Simulation summary

At the DFT-r2SCAN level, Hf<sub>2</sub>ZrN<sub>4</sub> [C2/m, No. 12] shows a volume of 13.3 Å^3/atom.

At the r2SCAN+U level, Ba3Mo2O8 [C2] shows a volume of 16.9 Å^3/atom.